Task: estimate the PBEsol result for zinc pyroarsenate (Zn2As2O7) in C2/m, monoclinic.
Answer: theoretical band gap 1.9 eV